Relaxed structures from a DFT study of these cases:
- C on O's site with added H near the interface of amorphous Al2O3 on amorphous InGaZn4O7
- C on O's site near the interface of amorphous Al2O3 on amorphous InGaZn4O7

They can include metastable forms and reference structures, such as a clean host or a free molecule. Learned potentials proposed many of the starting structures, and made any amorphous part.

A periodic cell (Al52CGa11HIn11O154Zn44, charge +5), relaxed in r2SCAN:
274
Lattice="11 0 0 0 11 0 0 0 25.5228" pbc="T T T"
Al 3.629 1.366 0.024
Zn 3.555 4.373 0.078
Zn 0.548 1.325 0.183
O 5.506 3.877 0.184
O 8.571 7.757 0.233
Al 10.674 4.577 0.395
Zn 2.278 6.945 0.376
Zn 5.093 8.679 0.408
Ga 6.645 0.497 0.529
Zn 10.524 7.895 0.467
O 6.989 9.723 0.619
In 7.564 5.829 0.685
O 3.209 8.833 0.806
Zn 8.621 2.322 1.394
O 6.021 7.214 1.448
O 2.987 5.583 1.468
O 3.938 1.898 1.691
O 10.413 1.559 1.827
O 6.882 1.367 2.135
O 7.754 3.988 2.062
O 0.869 7.601 2.113
In 5.71 3.181 2.238
O 10.823 4.473 2.194
In 7.729 8.454 2.163
Zn 4.472 6.513 2.352
Zn 1.34 5.701 2.57
Zn 2.361 8.874 2.62
O 8.696 6.617 2.652
Zn 10.651 10.883 2.729
Ga 3.044 0.954 3
O 9.524 9.349 3.023
O 1.651 10.686 2.977
Zn 0.322 2.755 3.165
O 4.915 4.871 3.292
Zn 10.459 7.643 3.476
In 8.935 4.787 3.627
O 3.804 7.886 3.614
O 6.955 9.577 3.726
Zn 6.319 0.582 3.817
O 2.143 2.393 3.843
O 4.381 10.956 3.786
O 5.409 2.466 4.38
O 1.945 5.457 4.443
Zn 5.212 8.99 4.401
In 3.447 3.857 4.555
O 10.18 3.355 4.731
Ga 8.672 10.017 4.659
O 10.303 0.17 4.798
Zn 5.771 5.776 4.779
O 1.008 8.42 4.82
Zn 1.121 10.389 4.953
O 9.951 6.37 5.081
Zn 2.655 7.261 5.064
O 7.572 4.994 5.29
O 7.671 0.458 5.372
Zn 4.284 0.584 5.628
O 6.394 7.384 5.576
In 0.364 4.84 5.711
Zn 9.409 1.607 5.859
Ga 8.172 6.875 5.865
O 4.633 4.691 6.021
O 8.925 8.697 5.97
In 6.411 3.232 6.096
O 2.417 0.221 6.158
O 4.957 9.745 6.205
In 10.846 8.016 6.506
O 1.743 3.578 6.676
Zn 1.447 1.673 6.829
O 3.345 7.632 6.839
Zn 6.591 10.744 6.833
O 5.401 1.434 7.035
O 8.195 2.514 7.146
Zn 5.375 8.084 7.184
Zn 2.956 9.586 7.27
O 0.537 6.176 7.422
O 10.695 1.431 7.573
O 0.955 9.213 7.745
O 8.621 6.761 7.756
Zn 4.599 5.161 7.867
O 6.104 3.946 8.163
Zn 2.237 6.917 8.2
Zn 7.259 5.443 8.437
O 6.712 9.584 8.385
Zn 0.096 10.76 8.448
Zn 4.15 1.231 8.496
Zn 9.685 2.816 8.509
Ga 1.877 3.829 8.504
Zn 6.903 2.22 8.618
O 5.696 6.708 8.57
Zn 10.209 5.684 8.812
O 2.516 2.147 8.918
O 3.858 10.326 8.887
O 3.035 5.153 9.011
In 8.282 8.424 9.009
O 8.708 4.506 9.318
O 0.318 3.993 9.473
O 9.473 10.066 9.569
O 5.635 1.426 9.872
Zn 5.645 10.281 9.938
O 2.475 7.623 9.968
O 8.575 2.013 10.09
O 1.163 10.914 10.148
O 10.358 7.037 10.232
Zn 5.557 7.324 10.351
In 2.858 9.611 10.592
Ga 8.495 0.274 10.661
In 2.022 1.668 10.903
Ga 8.31 3.678 10.927
Zn 3.447 5.293 10.903
O 7.517 7.626 10.856
Ga 1.017 7.221 10.952
Zn 10.82 9.924 11.112
O 4.787 8.887 11.204
O 7.006 10.563 11.346
Ga 5.394 2.397 11.373
O 3.699 3.277 11.392
Zn 0.258 4.33 11.443
O 6.579 3.831 11.5
Zn 9.057 6.76 11.665
O 3.379 0.336 11.782
O 4.847 6.187 11.91
O 9.388 4.827 11.955
O 1.627 5.735 11.971
O 0.941 8.702 12.014
O 9.629 0.037 12.118
O 0.513 2.512 12.13
Zn 7.425 9.082 12.409
Zn 6.259 5.272 12.716
Zn 4.728 7.987 12.914
Ga 10.051 1.573 12.951
O 5.517 1.604 13.117
O 8.412 2.484 13.151
Zn 3.475 3.464 13.25
O 9.053 8.056 13.25
Al 3.991 0.61 13.395
Al 2.03 6.256 13.709
Zn 10.952 8.536 13.718
Zn 9.088 4.323 13.828
O 3.087 7.67 13.84
O 2.936 1.82 14.065
O 6.423 8.303 14.089
Ga 7.087 1.606 14.167
O 7.609 5.726 14.167
Zn 1.188 2.558 14.302
O 2.673 4.744 14.308
O 4.26 10.099 14.31
O 10.802 1.215 14.527
O 10.756 3.991 14.53
O 0.569 6.842 14.495
Al 8.02 7.524 14.603
O 1.194 9.758 14.647
O 5.565 4.12 14.693
O 7.169 10.782 14.685
Al 2.816 9.095 14.891
Al 5.77 9.803 15.338
C 4.698 3.547 15.584
Al 6.762 5.083 15.612
H 5.516 7.041 15.585
Al 0.246 10.919 15.575
O 7.897 1.87 15.905
O 5.081 2.424 15.92
O 9.639 10.19 15.97
Al 2.891 4.415 16.142
Al 8.161 0.141 16.159
Al 10.883 3.93 16.246
O 5.826 6.41 16.249
Al 0.714 6.752 16.245
O 8.862 7.506 16.151
O 1.559 3.234 16.289
O 2.392 6.143 16.359
O 3.163 8.806 16.542
O 5.362 0.021 16.679
O 7.903 4.45 16.713
O 6.419 8.836 16.721
O 10.6 5.56 16.909
O 0.918 0.518 16.999
O 0.426 8.29 17.071
Al 9.712 8.795 17.069
O 9.985 2.962 17.304
Al 5.024 1.513 17.528
Al 8.135 2.718 17.521
Al 1.645 1.94 17.578
Al 8.942 5.611 17.652
Al 2.012 8.851 17.842
Al 3.393 6.286 17.871
Al 6.301 7.469 17.906
O 7.747 10.928 17.852
O 3.318 1.539 17.987
O 3.252 4.523 17.983
Al 6.138 10.155 18.054
O 6.313 2.613 18.189
O 7.728 6.592 18.482
O 4.968 6.513 18.604
O 2.373 7.351 18.716
O 9.524 9.409 18.714
O 1.164 2.899 18.976
O 2.239 10.134 18.971
O 8.855 1.914 19.055
O 9.209 4.609 19.141
O 5.844 8.81 19.132
Al 10.274 3.082 19.174
Al 8.987 0.151 19.3
O 5.185 0.353 19.252
Al 3.349 0.437 19.407
Al 2.569 4.085 19.638
Al 5.838 3.143 19.808
O 1.161 5.299 20.052
O 4.02 3.021 20.165
O 6.508 4.736 20.157
Al 8.176 5.613 20.221
Al 9.996 8.541 20.15
O 10.68 0.276 20.314
Al 5.213 5.92 20.26
O 0.711 8.446 20.272
Al 1.934 7.029 20.421
O 9.249 7.043 20.463
Al 1.185 10.182 20.541
O 7.794 10.793 20.592
O 3.577 5.514 20.669
Al 4.981 8.637 20.671
O 2.448 0.482 20.915
Al 6.191 0.39 20.966
O 10.555 3.056 20.98
O 3.273 8.318 21.053
O 6.008 2.113 21.221
O 5.858 7.197 21.277
Al 0.573 4.417 21.459
O 5.222 10.069 21.617
Al 10.751 1.457 21.736
O 9.523 9.192 21.722
Al 4.331 2.614 21.93
O 2.183 3.779 22.034
O 8.412 5.552 22.064
O 1.808 6.607 22.184
Al 9.019 7.305 22.24
Al 8.431 10.493 22.288
O 0.931 10.12 22.448
O 9.228 1.149 22.554
Al 3.271 5.322 22.562
Al 2.343 0.354 22.705
O 3.995 1.15 22.849
O 4.73 4.102 22.838
Al 2.965 8.061 22.825
O 6.83 0.321 22.971
O 1.054 1.655 23.006
O 10.796 4.804 23.015
O 7.636 7.935 23.075
O 4.201 6.816 23.206
Al 5.969 7.234 23.172
O 10.431 7.494 23.323
O 7.55 3.397 23.424
Al 8.964 4.578 23.391
Al 5.051 10.565 23.414
Al 10.613 9.317 23.452
O 3.256 9.836 23.525
Al 7.881 1.678 23.562
Al 0.8 6.348 23.715
Al 1.621 3.29 23.806
Al 6.045 4.227 24.039
O 8.963 9.97 23.96
O 2.267 5.09 24.123
O 5.74 8.89 24.104
O 6.535 5.887 24.26
O 1.912 7.866 24.267
Al 7.717 8.892 24.611
O 3.028 2.752 24.742
O 5.054 0.401 25.116
Al 2.116 9.57 25.055
O 0.403 3.171 25.165
O 9.071 4.731 25.171
O 0.294 9.546 25.162
O 7.997 1.474 25.282
O 2.184 0.335 25.473
O 0.345 6.138 25.484

A periodic cell (Al52CGa11HIn11O154Zn44, charge +4, net moment 1 μB), relaxed in r2SCAN:
274
Lattice="11 0 0 0 11 0 0 0 25.5228" pbc="T T T"
Al 3.623 1.385 0.017
Zn 3.547 4.398 0.065
Zn 0.545 1.353 0.181
O 5.503 3.907 0.179
O 8.56 7.763 0.212
Al 10.671 4.592 0.383
Zn 2.237 6.993 0.417
Zn 5.084 8.677 0.421
Ga 6.633 0.504 0.531
Zn 10.508 7.91 0.463
O 6.981 9.732 0.619
In 7.553 5.825 0.694
O 3.201 8.867 0.808
Zn 8.612 2.319 1.407
O 2.977 5.598 1.45
O 6.008 7.213 1.444
O 3.931 1.904 1.681
O 10.407 1.556 1.81
O 6.871 1.367 2.135
O 7.74 3.981 2.057
O 0.878 7.599 2.098
In 5.695 3.183 2.248
O 10.827 4.47 2.176
In 7.729 8.447 2.156
Zn 4.465 6.502 2.362
Zn 1.345 5.686 2.582
O 8.682 6.595 2.607
Zn 2.368 8.882 2.638
Zn 10.649 10.879 2.723
Ga 3.045 0.954 2.999
O 9.53 9.331 3.003
O 1.647 10.688 2.964
Zn 0.322 2.749 3.157
O 4.888 4.859 3.3
Zn 10.478 7.641 3.482
In 8.936 4.781 3.618
O 3.798 7.88 3.615
O 6.959 9.569 3.713
Zn 6.318 0.576 3.821
O 2.14 2.389 3.826
O 4.382 10.943 3.767
O 5.404 2.455 4.378
O 1.941 5.447 4.445
Zn 5.226 8.965 4.401
In 3.431 3.838 4.602
O 10.175 3.336 4.71
Ga 8.673 9.999 4.653
O 10.297 0.152 4.775
Zn 5.766 5.757 4.783
O 1.005 8.409 4.814
O 9.953 6.354 5.046
Zn 1.115 10.38 4.953
Zn 2.653 7.244 5.072
O 7.571 4.979 5.275
O 7.673 0.441 5.363
Zn 4.288 0.562 5.619
O 6.396 7.375 5.556
In 0.358 4.811 5.717
Zn 9.417 1.595 5.845
Ga 8.174 6.85 5.853
O 4.651 4.675 6.036
O 8.927 8.676 5.96
O 2.424 0.195 6.142
In 6.418 3.212 6.098
O 4.968 9.727 6.195
In 10.848 7.993 6.513
O 1.787 3.559 6.649
O 3.355 7.603 6.843
Zn 6.599 10.732 6.835
Zn 1.479 1.649 6.861
O 5.409 1.413 7.022
O 8.203 2.495 7.134
Zn 5.377 8.064 7.179
Zn 2.961 9.561 7.259
O 0.554 6.154 7.415
O 10.703 1.402 7.547
O 8.642 6.713 7.732
O 0.975 9.188 7.738
Zn 4.624 5.14 7.888
O 6.119 3.912 8.175
Zn 2.25 6.887 8.213
Zn 7.285 5.402 8.443
O 6.715 9.585 8.392
Zn 0.099 10.733 8.43
Zn 4.165 1.184 8.485
Zn 9.702 2.791 8.491
Ga 1.906 3.808 8.489
Zn 6.918 2.18 8.621
O 5.731 6.692 8.558
Zn 10.236 5.647 8.814
O 2.521 2.104 8.873
O 3.874 10.281 8.874
O 3.061 5.119 9.03
In 8.271 8.386 8.968
O 8.733 4.467 9.327
O 0.348 3.947 9.468
O 9.487 10.009 9.545
O 5.636 1.377 9.868
O 2.496 7.574 9.988
Zn 5.664 10.256 9.966
O 8.592 1.95 10.059
O 1.165 10.875 10.132
O 10.417 6.954 10.267
Zn 5.569 7.285 10.348
Ga 8.52 0.213 10.644
In 2.868 9.571 10.569
O 7.537 7.602 10.842
In 2.021 1.639 10.87
Ga 8.317 3.606 10.921
Zn 3.472 5.21 10.937
Ga 1.068 7.144 11.005
Zn 10.836 9.822 11.059
O 4.805 8.857 11.217
Ga 5.363 2.352 11.364
O 3.662 3.208 11.417
Zn 0.259 4.298 11.433
O 7.034 10.541 11.387
O 6.579 3.759 11.468
Zn 9.056 6.696 11.638
O 3.374 0.294 11.75
O 4.885 6.15 11.89
O 9.38 4.771 11.963
O 1.666 5.663 12.043
O 0.959 8.651 12.03
O 0.539 2.483 12.142
O 9.669 10.955 12.097
Zn 7.433 9.005 12.392
Zn 6.279 5.195 12.72
Ga 10.108 1.499 12.898
Zn 4.719 7.912 12.908
O 5.515 1.482 13.096
O 8.453 2.408 13.06
Zn 3.437 3.349 13.315
O 9.045 7.966 13.268
Al 3.954 0.544 13.37
Zn 10.943 8.472 13.703
Zn 9.054 4.264 13.821
Al 2.042 6.172 13.786
O 3.099 7.593 13.886
Ga 7.158 1.468 13.99
O 5.225 3.956 14.049
O 2.868 1.686 14.09
O 6.418 8.251 14.124
Zn 1.158 2.535 14.325
O 7.581 5.629 14.28
O 4.24 10.044 14.295
O 2.665 4.657 14.44
O 10.765 1.184 14.531
O 0.573 6.802 14.535
O 10.708 3.954 14.567
Al 8.013 7.447 14.617
O 7.208 10.722 14.647
O 1.17 9.706 14.656
Al 2.799 9.044 14.891
C 5.391 3.83 15.291
Al 5.756 9.834 15.288
H 5.692 7.106 15.528
Al 0.229 10.886 15.566
O 7.811 1.898 15.828
Al 6.812 5.065 15.824
O 4.457 3.187 15.966
O 9.604 10.201 15.982
Al 8.13 0.167 16.138
Al 2.786 4.364 16.244
O 8.83 7.505 16.192
O 1.476 3.195 16.344
Al 10.805 3.902 16.279
O 5.896 6.499 16.262
Al 0.699 6.75 16.282
O 2.369 6.127 16.401
O 5.361 0.265 16.559
O 3.136 8.824 16.555
O 6.333 8.98 16.736
O 8.018 4.45 16.843
O 0.883 0.465 17.013
O 10.607 5.542 16.953
O 0.393 8.294 17.1
Al 9.684 8.816 17.079
Al 4.884 1.807 17.247
O 9.973 2.87 17.348
Al 8.1 2.688 17.505
Al 1.55 1.906 17.622
Al 8.978 5.676 17.73
O 7.71 0.036 17.839
O 3.279 1.586 17.938
Al 3.376 6.31 17.892
Al 6.286 7.569 17.911
Al 1.987 8.896 17.852
O 3.235 4.534 18.02
Al 6.046 10.323 18.034
O 6.224 2.678 18.074
O 7.703 6.641 18.504
O 4.963 6.56 18.588
O 2.358 7.39 18.72
O 9.467 9.457 18.712
O 1.13 2.898 19.022
O 2.252 10.192 18.966
O 8.739 1.991 19.123
O 5.821 8.901 19.106
Al 10.22 3.103 19.218
O 9.263 4.685 19.21
Al 8.936 0.205 19.306
O 5.163 0.37 19.313
Al 3.366 0.517 19.396
Al 2.55 4.093 19.698
Al 5.825 3.125 19.754
O 1.146 5.343 20.048
O 6.499 4.728 20.118
Al 9.969 8.601 20.15
O 4.008 2.995 20.159
Al 8.154 5.654 20.241
Al 5.217 5.928 20.231
O 0.69 8.508 20.242
O 10.657 0.332 20.288
Al 1.899 7.081 20.415
O 9.236 7.095 20.469
Al 1.179 10.242 20.518
Al 4.973 8.662 20.645
O 7.778 10.805 20.604
O 3.589 5.507 20.654
O 2.439 0.533 20.902
Al 6.165 0.387 20.965
O 10.517 3.083 21.014
O 3.265 8.339 21.04
O 6.032 2.128 21.193
O 5.862 7.212 21.239
Al 0.533 4.463 21.449
O 5.237 10.05 21.648
Al 10.744 1.478 21.748
O 9.527 9.239 21.73
Al 4.381 2.615 21.918
O 2.151 3.819 21.985
O 8.388 5.596 22.068
O 1.802 6.645 22.17
Al 9.018 7.345 22.243
Al 8.409 10.514 22.302
O 0.915 10.171 22.429
Al 3.266 5.338 22.537
O 9.223 1.163 22.565
Al 2.346 0.382 22.693
O 4.011 1.159 22.828
O 4.726 4.111 22.824
Al 2.969 8.078 22.817
O 6.819 0.346 22.98
O 1.062 1.687 22.994
O 10.77 4.859 23.003
O 7.623 7.984 23.051
O 4.204 6.827 23.173
Al 5.967 7.255 23.153
O 10.434 7.531 23.315
O 7.541 3.421 23.413
Al 8.947 4.612 23.389
Al 10.606 9.354 23.446
Al 5.049 10.568 23.421
O 3.245 9.855 23.512
Al 7.872 1.703 23.566
Al 0.801 6.377 23.71
Al 1.629 3.311 23.785
Al 6.036 4.253 24.034
O 8.953 9.991 23.971
O 2.261 5.1 24.09
O 5.727 8.893 24.115
O 6.538 5.911 24.24
O 1.925 7.877 24.266
Al 7.704 8.908 24.613
O 3.039 2.771 24.719
Al 2.114 9.589 25.049
O 5.043 0.412 25.111
O 0.406 3.195 25.14
O 9.063 4.744 25.165
O 0.294 9.559 25.15
O 7.978 1.495 25.283
O 2.175 0.361 25.441
O 0.336 6.156 25.468

A periodic cell (Al52CGa11HIn11O154Zn44, charge +5), relaxed in r2SCAN:
274
Lattice="11 0 0 0 11 0 0 0 25.5228" pbc="T T T"
Zn 3.582 4.416 0.033
Zn 0.592 1.382 0.184
O 5.55 3.948 0.152
O 8.594 7.755 0.174
Al 10.712 4.607 0.364
Zn 2.255 7.017 0.426
Zn 5.125 8.68 0.399
Ga 6.675 0.505 0.518
Zn 10.539 7.911 0.452
O 7.029 9.733 0.587
In 7.586 5.82 0.661
O 3.24 8.883 0.794
Zn 8.643 2.327 1.398
O 3.003 5.601 1.428
O 6.04 7.204 1.412
O 3.955 1.906 1.658
O 10.441 1.565 1.798
O 7.773 3.994 2.043
O 6.903 1.367 2.125
O 0.908 7.603 2.091
In 7.758 8.444 2.126
In 5.73 3.188 2.231
O 10.857 4.482 2.157
Zn 4.492 6.511 2.342
Zn 1.374 5.688 2.575
O 8.735 6.607 2.586
Zn 2.398 8.895 2.624
Zn 10.667 10.889 2.719
Ga 3.071 0.959 2.989
O 9.549 9.338 2.977
O 1.669 10.693 2.958
Zn 0.337 2.769 3.151
O 4.908 4.864 3.278
Zn 10.489 7.642 3.478
In 8.946 4.802 3.624
O 3.815 7.88 3.606
O 6.965 9.558 3.677
Zn 6.332 0.582 3.821
O 2.162 2.399 3.802
O 4.396 10.958 3.78
O 5.457 2.466 4.358
O 1.951 5.442 4.447
Zn 5.257 8.946 4.411
In 3.452 3.839 4.561
Ga 8.673 9.977 4.627
O 10.182 3.342 4.696
O 10.302 0.145 4.769
Zn 5.771 5.747 4.777
O 0.985 8.397 4.815
Zn 1.117 10.366 4.952
O 9.955 6.332 5.067
Zn 2.648 7.257 5.056
O 7.575 4.987 5.278
O 7.672 0.395 5.371
Zn 4.3 0.531 5.64
O 6.375 7.363 5.565
In 0.356 4.816 5.719
Zn 9.412 1.561 5.841
Ga 8.146 6.841 5.92
O 8.921 8.641 5.908
O 4.652 4.643 6.019
O 2.421 0.19 6.143
In 6.433 3.212 6.105
O 4.985 9.715 6.203
In 10.814 7.972 6.516
O 1.729 3.542 6.662
O 3.312 7.621 6.835
Zn 1.471 1.622 6.899
Zn 6.629 10.674 6.864
O 5.429 1.391 7.03
O 8.197 2.454 7.113
Zn 5.363 8.055 7.189
Zn 2.925 9.559 7.27
O 0.499 6.138 7.456
O 10.691 1.375 7.579
O 0.935 9.187 7.716
O 8.596 6.746 7.8
Zn 4.624 5.109 7.864
O 6.137 3.915 8.186
Zn 2.208 6.904 8.204
O 6.723 9.497 8.422
Zn 4.192 1.162 8.495
Zn 9.681 2.756 8.487
Ga 1.89 3.818 8.486
Zn 0.029 10.684 8.459
Zn 6.923 2.175 8.618
Zn 7.254 5.438 8.628
O 5.638 6.678 8.551
O 2.542 2.108 8.845
Zn 10.197 5.661 8.893
O 3.829 10.278 8.887
O 3.042 5.147 8.974
In 8.214 8.296 9.228
O 8.771 4.375 9.276
O 0.393 3.953 9.531
O 9.476 9.961 9.599
O 5.679 1.322 9.892
O 2.36 7.596 9.989
Zn 5.632 10.193 9.975
O 8.561 1.906 10.088
O 1.107 10.874 10.154
Zn 5.413 7.315 10.314
O 10.259 7 10.357
In 2.806 9.581 10.592
Ga 8.465 0.172 10.652
In 1.993 1.651 10.814
O 7.413 6.989 10.762
Ga 8.371 3.602 10.935
Zn 3.407 5.305 10.864
Ga 0.942 7.183 11.03
O 4.703 8.86 11.203
Zn 10.789 9.903 11.175
Ga 5.41 2.455 11.288
O 3.679 3.259 11.332
O 7.142 10.132 11.274
O 6.604 3.853 11.355
Zn 0.286 4.295 11.493
O 3.307 0.334 11.76
O 9.447 4.758 11.931
O 4.766 6.157 11.906
Zn 9.001 6.764 11.916
O 1.66 5.7 12.027
O 0.55 2.444 12.136
O 0.842 8.654 12.1
O 9.547 10.996 12.185
Zn 6.531 5.575 12.274
Ga 10.046 1.574 12.938
Zn 4.794 7.939 12.932
O 5.581 1.573 12.974
Zn 7.652 9.425 12.964
O 8.414 2.482 13.08
Zn 3.425 3.518 13.167
Al 4.019 0.659 13.31
O 8.929 8.003 13.536
Al 2.131 6.266 13.728
Zn 9.024 4.394 13.845
O 3.09 7.729 13.806
Zn 10.852 8.451 13.807
O 7.586 5.67 13.898
Ga 7.136 1.584 14.09
O 3.035 1.882 14.081
O 6.306 8.357 14.162
Zn 1.226 2.455 14.25
O 4.234 10.19 14.274
O 10.729 3.901 14.44
O 2.917 4.797 14.395
O 10.81 1.177 14.503
O 0.636 6.78 14.507
O 7.162 10.757 14.531
H 6.182 4.24 14.626
O 1.14 9.706 14.691
Al 2.814 9.148 14.835
Al 7.637 7.204 14.891
Al 5.728 9.793 15.26
O 5.38 2.529 15.437
C 5.521 3.764 15.37
Al 0.194 10.896 15.577
O 7.908 1.738 15.858
O 9.594 10.137 15.976
Al 10.911 3.878 16.145
O 1.617 3.248 16.225
Al 2.871 4.511 16.21
O 4.924 4.51 16.218
O 6.455 6.715 16.212
Al 0.749 6.772 16.247
Al 8.015 10.949 16.187
O 2.443 6.233 16.401
O 9.009 7.327 16.388
O 3.277 8.943 16.484
O 5.396 0.122 16.61
O 6.844 9.228 16.67
O 7.863 4.415 16.892
O 10.741 5.476 16.856
O 0.92 0.528 16.969
Al 4.981 1.714 17.143
O 0.527 8.307 17.119
Al 9.799 8.78 17.093
O 10.045 2.914 17.25
Al 6.407 5.336 17.319
Al 8.208 2.649 17.42
Al 1.638 1.964 17.532
Al 9.065 5.716 17.523
Al 6.512 7.755 17.702
O 3.375 1.633 17.831
Al 2.143 8.975 17.799
O 7.744 0.187 17.939
Al 3.398 6.296 17.915
O 6.182 2.706 18.022
O 3.162 4.553 18.034
Al 6.141 10.402 18.113
O 5.148 6.298 18.323
O 7.611 6.478 18.455
O 2.595 7.52 18.742
O 9.504 9.504 18.677
O 5.742 8.849 18.927
O 2.333 10.281 18.928
O 1.192 2.909 18.958
O 8.83 2.089 19.095
Al 10.307 3.187 19.129
O 9.406 4.791 19.085
Al 9.005 0.293 19.306
O 5.223 0.393 19.358
Al 3.421 0.646 19.391
Al 5.835 3.045 19.728
Al 2.571 4.092 19.703
O 6.557 4.666 19.987
O 1.203 5.419 20.004
O 4.016 2.917 20.129
Al 8.267 5.647 20.148
Al 10.02 8.66 20.11
Al 5.32 5.908 20.152
O 0.744 8.549 20.181
O 10.707 0.369 20.272
Al 1.947 7.152 20.382
O 9.198 7.183 20.368
Al 1.245 10.287 20.48
O 3.692 5.513 20.565
Al 4.989 8.685 20.581
O 7.84 10.842 20.596
O 2.482 0.577 20.892
O 10.58 3.152 20.944
Al 6.237 0.408 21.036
O 3.3 8.392 21.034
O 5.911 7.232 21.116
O 6.074 2.15 21.211
Al 0.578 4.533 21.407
O 5.324 10.021 21.629
Al 10.789 1.552 21.699
O 9.597 9.264 21.704
Al 4.407 2.614 21.913
O 2.211 3.861 21.886
O 8.489 5.595 21.973
O 1.869 6.66 22.126
Al 9.063 7.369 22.169
Al 8.49 10.543 22.285
O 0.982 10.174 22.407
O 9.28 1.204 22.544
Al 3.326 5.36 22.477
Al 2.381 0.397 22.682
O 4.066 1.146 22.809
O 4.772 4.128 22.777
Al 3.026 8.097 22.8
O 1.109 1.732 22.944
O 6.873 0.364 22.953
O 10.835 4.862 22.984
O 7.67 7.998 22.987
O 4.273 6.842 23.098
Al 6.024 7.272 23.098
O 10.488 7.526 23.245
O 7.59 3.446 23.379
Al 8.995 4.639 23.351
Al 10.665 9.351 23.414
Al 5.089 10.554 23.413
O 3.303 9.855 23.501
Al 7.925 1.73 23.551
Al 0.862 6.388 23.682
Al 1.666 3.337 23.752
O 9.006 9.994 23.943
Al 6.079 4.269 23.998
O 2.317 5.106 24.03
O 5.783 8.888 24.091
O 6.608 5.922 24.168
O 1.988 7.87 24.244
Al 7.752 8.907 24.575
O 3.095 2.784 24.67
Al 2.158 9.593 25.025
O 5.084 0.412 25.095
O 0.467 3.216 25.127
O 9.109 4.758 25.131
O 0.341 9.537 25.122
O 8.008 1.513 25.266
O 2.204 0.378 25.382
O 0.384 6.168 25.436
Al 3.661 1.395 25.509
